Formula	Symmetry	Case	Method	Result
HfSi	-	(10-10) film, about 13 Å thick, with Al for the outermost Si	PBE	computed energy gap 0.00 eV
InAlO3	R3c	lead-on-indium substitution, 1-in-8 replacement	PBEsol	total spin magnetic moment of the cell 0.924 μ_B; maximum site-projected spin moment 0.229 μ_B